DFT results

crystal & space group & theory & energy of mixing from ZnO and MgO in the P63mc structure [meV/atom] \\
\hline
Mg5ZnO6 & P31m & optB88-vdW & -7.456 \\